[HSEsol] Y2AuPd (Fm-3m): calculated energy band gap = 0.00 eV
[HSE06+D3] SrCaI4 (P2/m), +1% equibiaxial strain in (100): calculated energy band gap = 4.68 eV